crystal	system	theory	remark	result
B1 MgO	Ga incorporated on the Mg sublattice, charge -1, atom: Ga with 6 O at 2.30 to 2.32 Å and 8 Mg at 2.96 to 2.97 Å, part of the defect	PBEsol ΔSCF on r2SCAN geometries	such values missed their lab check, which had only other elements	Ga 2p binding energy minus that of gallium substituting for magnesium in charge state +1 -2.57 eV
InGaZnO4 (amorphous, low density, 5.53 g/cm³)	Ga atom (neighbours O at 1.89, 1.90, 1.92, 1.95 and 1.95 Å; nearest metal Zn at 2.72 Å), quenched sample no. 7, free of defects	r2SCAN ΔSCF	not checked against measurements; a learned potential made the glass	Ga 2p core-level binding energy shift relative to the Ga average in the defect-free film -0.13 eV
amorphous In-Ga-Zn-O (In:Ga:Zn = 1:3:2)	Ga atom (with a share of the trapped electrons; neighbours O at 1.87, 1.88 and 1.97 Å; nearest metal Ga at 2.47 Å; 1.71 Å from the defect) at an O vacancy (charge 0; the missing O was bonded to 3 Ga; nearest metals Ga at 1.4 Å, Ga at 1.7 Å, Ga at 2.1 Å, Ga at 3.5 Å and Ga at 3.5 Å)	LAK ΔSCF on r2SCAN geometries	not checked against measurements; a learned potential made the glass	Ga 2p core-level binding energy shift relative to the Ga average in the defect-free film -0.63 eV
amorphous form of Ga2O3	Ga atom (neighbours O at 1.87, 1.89 and 1.90 Å; H at 1.53 Å; nearest metal Ga at 3.04 Å; 1.53 Å from the defect) at interstitial H (charge -1; as H on metal; nearest metals Ga at 1.5 Å, Ga at 3.0 Å, Ga at 3.1 Å, Ga at 3.1 Å and Ga at 3.2 Å)	LAK ΔSCF on r2SCAN geometries	not checked against measurements; a learned potential made the glass; usually not the lowest form at this charge; without the cell's charged background, about 0.2 eV higher per unit of positive charge	Ga 2p core-level binding energy shift relative to the Ga average in the defect-free film -0.44 eV
a-InGaO (In:Ga = 1:1)	Ga atom (neighbours O at 1.89, 1.93, 1.95, 2.07 and 2.31 Å; H at 1.70 Å; nearest metal In at 3.21 Å; 1.7 Å from the defect) at interstitial H (charge -1; as H on metal; nearest metals Ga at 1.7 Å, In at 2.0 Å, Ga at 2.7 Å, In at 3.3 Å and In at 3.3 Å)	LAK ΔSCF on r2SCAN geometries	not checked against measurements; a learned potential made the glass; usually not the lowest form at this charge; without the cell's charged background, about 0.2 eV higher per unit of positive charge	Ga 2p core-level binding energy shift relative to the Ga average in the defect-free film -0.36 eV
a-GaZnO (Ga:Zn = 2:1)	Ga atom (neighbours O at 1.82, 1.88 and 1.94 Å; H at 1.58 Å; nearest metal Zn at 2.88 Å; 1.58 Å from the defect) at interstitial H (charge -1; as H on metal; nearest metals Ga at 1.6 Å, Ga at 1.9 Å, Ga at 2.6 Å, Zn at 2.7 Å and Zn at 3.2 Å)	LAK ΔSCF on r2SCAN geometries	not checked against measurements; a learned potential made the glass; usually not the lowest form at this charge; without the cell's charged background, about 0.2 eV higher per unit of positive charge	Ga 2p core-level binding energy shift relative to the Ga average in the defect-free film 0.22 eV
amorphous In-Ga-Zn-O (In:Ga:Zn = 1:1:4)	Ga atom (neighbours O at 1.83, 1.83 and 1.85 Å; H at 1.69 Å; nearest metal Zn at 2.91 Å; 1.69 Å from the defect) at an O vacancy holding two H (charge +2; as one H on metal and a hydroxyl; the missing O was bonded to 1 Ga and 2 Zn; nearest metals Ga at 1.8 Å, Zn at 1.9 Å, Zn at 2.9 Å, Ga at 3.3 Å and Zn at 3.4 Å)	LAK ΔSCF on r2SCAN geometries	not checked against measurements; a learned potential made the glass; without the cell's charged background, about 0.2 eV higher per unit of positive charge	Ga 2p core-level binding energy shift relative to the Ga average in the defect-free film 0.52 eV
amorphous In-Ga oxide (In:Ga = 1:2)	nearest metal to an H on metal at an O vacancy holding one H (charge -1; with two electrons trapped on metals)	HSE06 ΔSCF on r2SCAN geometries	not checked against measurements; a learned potential made the glass; without the cell's charged background, about 0.2 eV higher per unit of positive charge; some sites may ionize in a larger cell; most sites are probably less stable than at charge +1	Ga 2p core-level shift (CLS) averaged over 4 Ga sites and referenced to the mean Ga binding energy in the defect-free film -0.22 eV; Ga 2p BE shift vs. the defect-free film's Ga mean (lowest of 4 Ga sites) -0.56 eV; Ga 2p BE shift vs. the defect-free film's Ga mean (highest of 4 sites occupied by Ga) 0.11 eV
amorphous Ga-Zn oxide (Ga:Zn = 1:1)	Ga atom (with a share of the trapped electrons; neighbours O at 1.94, 2.01 and 2.02 Å; nearest metal Zn at 2.72 Å; 1.62 Å from the defect) at an O vacancy (charge 0; the missing O was bonded to 1 Ga and 3 Zn; nearest metals Ga at 1.6 Å, Zn at 1.8 Å, Zn at 2.5 Å, Zn at 2.7 Å and Ga at 3.6 Å)	r2SCAN ΔSCF	not checked against measurements; a learned potential made the glass	Ga 2p core-level binding energy shift relative to the Ga average in the defect-free film -0.66 eV
amorphous In-Ga-Zn oxide (In:Ga:Zn = 2:1:1)	Ga atom (neighbours O at 1.87, 1.87 and 1.89 Å; H at 1.54 Å; nearest metal In at 3.00 Å; 1.54 Å from the defect) at interstitial H (charge -1; as H on metal; nearest metals Ga at 1.5 Å, In at 2.3 Å, In at 2.9 Å, In at 3.1 Å and In at 3.3 Å)	r2SCAN ΔSCF	not checked against measurements; a learned potential made the glass; usually not the lowest form at this charge; includes a lasting rearrangement of the glass; without the cell's charged background, about 0.2 eV higher per unit of positive charge	Ga 2p core-level binding energy shift relative to the Ga average in the defect-free film 0.28 eV
amorphous In-Ga-Zn-O (In:Ga:Zn = 2:3:1)	Ga atom (with a share of the trapped electrons; neighbours O at 1.86, 1.90 and 1.96 Å; nearest metal In at 2.72 Å; 3.88 Å from the defect) at interstitial H (charge -1; as a hydroxyl; nearest metals Zn at 2.4 Å, In at 2.5 Å, In at 2.5 Å, In at 2.6 Å and In at 2.9 Å)	HSE06 ΔSCF on r2SCAN geometries	not checked against measurements; a learned potential made the glass; metals trap two of the electrons, and in HSE06 such forms are almost never as stable as charge +1; includes a lasting rearrangement of the glass; without the cell's charged background, about 0.2 eV higher per unit of positive charge	Ga 2p core-level binding energy shift relative to the Ga average in the defect-free film -0.88 eV
Si3N4 on GaN(1-100)	Ga atom (bonded to 1 H at 1.59 Å and 3 N at 1.94 to 1.95 Å; 0.9 Å into the GaN from the interface) in a stack	r2SCAN ΔSCF on HSE06 geometries	atoms' shifts narrowly missed their lab check; one small model of the interface	ΔBE(Ga 2p) vs. the GaN interior mean 0.10 eV